compound	symmetry	system	functional	remark	result
BaSrZr2O6	P4/mmm	-1.5% biaxial strain in the (001) plane	SevenNet-0 (machine-learned potential)	-	strain energy 7.478 meV per atom; mean biaxial stress (tension positive) -5.452 GPa
CdZnSSe	Pmm2, no. 25	under biaxial strain of +1.5% in the (100) plane	MACE-MPA-0 (machine-learned potential)	-	strain energy 3.456 meV per atom; mean biaxial stress (tension positive) 1.475 GPa
Nb2AsP	Pc	+1.5% uniaxial strain along [010], other dimensions held	DFT (PBE)	-	strain energy 4.247 meV per atom; σ (uniaxial, tension positive) 5.541 GPa
CoNi3Ge2Si2	Pm	+1.5% biaxial strain in the (001) plane	PET-OMat-S (machine-learned potential)	-	strain energy 4.008 meV per atom; mean biaxial stress (tension positive) 3.234 GPa
HfNbCN	R3m	+3% uniaxial strain along [1-100], other dimensions held	CHGNet 0.3.0 (machine-learned potential)	-	strain energy 11.38 meV per atom; σ (uniaxial, tension positive) 10.23 GPa
SrFeCO₂	P4/mmm, no. 123	ε = -4.5% along [001], all other strain components zero	SevenNet-0 (machine-learned potential)	-	strain energy 39.96 meV per atom; σ (uniaxial, tension positive) -27.20 GPa
NiCu₄	C2/m, no. 12	under biaxial strain of +0.5% in the (100) plane	MEAM (force field)	-	strain energy 0.428 meV per atom; mean biaxial stress (tension positive) 1.189 GPa
Ge₃Cl₈	P2₁/c, no. 14	ε_[010] = +0.8%, uniaxial	rev-vdW-DF2	-	strain energy 0.170 meV per atom; σ (uniaxial, tension positive) 0.278 GPa
layered LiCoO₂	-	ε_[0001] = +1%, uniaxial	PET-OMAD-S (machine-learned potential)	-	strain energy 0.522 meV per atom; σ (uniaxial, tension positive) 2.158 GPa
Ni3Pb2S2	R-3m	+1.5% biaxial strain in the (0001) plane	SCAN	-	strain energy 2.497 meV per atom; mean biaxial stress (tension positive) 1.759 GPa
Cu4Zn4AsP3	P-43m	+3% biaxial strain in the (001) plane, other dimensions held	r2SCAN+rVV10	doubtful	strain energy 17.10 meV per atom
NaYF₄	R-3m, no. 166	ε_[0001] = +1%, uniaxial	DFT (PBE)	-	strain energy 0.096 meV per atom; σ (uniaxial, tension positive) 0.527 GPa